Simulation summary

## cubic ruthenium aluminide (RuAl) (Pm3̄m, #221), free-standing 0.63 nm thick (110) film, 3 ML, T = 300 K, I ∥ [001]
RPBE on rescaled r2SCAN geometries results
remark: not checked against measurements
Sharvin conductance per unit width with EF shifted by -0.2 eV: 9.64 G₀/nm
Sharvin conductance per unit width with EF shifted by -0.1 eV: 8.63 G₀/nm
Sharvin conductance per unit width with EF shifted by +0.1 eV: 8.84 G₀/nm
Sharvin conductance per unit width with EF shifted by +0.2 eV: 7.36 G₀/nm

## Co(OH) + F⁻ channel of DEA to gaseous CoF(OH)
ωB97M-V//ωB97X-D3(BJ) results
remark: not checked against measurements; spin-contaminated
thermochemical reaction threshold ΔE(0 K): 1.99 eV

## HfF₄(100) with a single extra HfF₄ formula unit, reaction Hf* + F* + Al(CH3)3(g) → Hf(CH3)* + AlF(CH3)2(g) at the added Hf atom (originally bonded to 6 F), 1.52 nm² slab cell
rev-vdW-DF2//r2SCAN+rVV10 results
remark: not checked against measurements
reaction energy ΔE for taking up the ligand: 0.22 eV

## Cu (Fm-3m), under a constant hydrostatic tension of 2 GPa, in tension along [111], other stresses relaxed, stress and strain counted from the hydrostatic state
r²SCAN results
true tensile stress σ at ε = 1%: 2.11 GPa
true tensile stress σ at ε = 2.5%: 5.13 GPa
true tensile stress σ at ε = 5%: 9.70 GPa
true tensile stress σ at ε = 7.5%: 13.5 GPa
true tensile stress σ at ε = 10%: 16.5 GPa

## CH* + O* → OH* + C* on the Ru(101̄5) surface
RPBE//rev-vdW-DF2 results
remark: not checked against measurements
energy of reaction with all species adsorbed separately: 0.34 eV

## MoN (Pnma), H migration by the interstitial mechanism, no tunneling, in the fastest direction, along [010], under 1 bar of H2, as if the solution stayed dilute and no compound formed
r2SCAN+rVV10 + harmonic transition-state theory on rescaled r2SCAN geometries and vibrations results
remark: not checked against measurements; the defect's cell may have distorted, which slightly raises its energy
log₁₀ of the permeability Φ (atoms m⁻¹ s⁻¹) at 100 °C: -15.7
log₁₀ of the permeability Φ (atoms m⁻¹ s⁻¹) at 400 °C: 0.0
log₁₀ of the permeability Φ (atoms m⁻¹ s⁻¹) at 800 °C: 7.2

## N dopant at the O site of amorphous In-Zn-O with cation ratio In:Zn = 1:3, fourfold oxygen site, bonds before substitution 1.95, 2.00 and 2.03 Å to Zn and 2.05 Å to In, εF at the CBM, ½N₂ and ½O₂ as references
r²SCAN results
remark: a learned potential made the glass; not checked against measurements, and a related check on crystals missed; a single hole may be bound too weakly; one site in one model
energy required to form the defect in charge state 0: 4.58 eV

## cubic gallium antimonide (GaSb) (F4̄3m, #216), Te on Sb's site at the antiphase boundary on (110), defect charge +1, its bulk site taken as zero
HSE06 on r2SCAN geometries (VASP) results
remark: not checked against measurements
E_site at d = 1.2 Å from the fault center (neighbors: 3 Ga, 1 Sb): 0.235 eV
E_seg (3.2 Å from the fault midplane, coordinated by 4 Ga): -0.026 eV

## TaSi2 (P6222), Sb on Si's site at the stacking fault on (0001), with a shift of 1/6[2-1-10]
PBEsol on r2SCAN geometries results
remark: not checked against measurements
E_seg at the site nearest the fault plane, negative for binding: -0.204 eV
ΔE_seg (most favorable site near the fault, negative = segregation favored): -0.481 eV

## one Al atom on a perfect InSe monolayer without a substrate
HSE06+rVV10 on r2SCAN+rVV10 geometries results
remark: the same calculation in r2SCAN+rVV10 missed its lab check; may not be converged
binding energy at the most stable site, relative to the free atom (positive = bound): 1.14 eV
transition-state energy for penetration relative to the free atom: -0.46 eV

## gaseous Hf(vinyl)4, name: tetravinylhafnium
r2SCAN-D4//ωB97X-D3(BJ) results
remark: not checked against measurements
first vertical ionization energy: 8.65 eV
IP_ad (cation rearranges during geometry optimization): 5.37 eV
adiabatic EA: 0.59 eV
vertical detachment energy of the anion: 0.90 eV

## AlN, layered hexagonal, buckling suppressed by constraint, B dopant on 12.5% of cation sites, zero external stress, random alloy modelled by one Al₄₂B₆N₄₈ SQS
LDA results
remark: not checked against measurements
a-axis length: 3.147 Å
lattice parameter c: 4.336 Å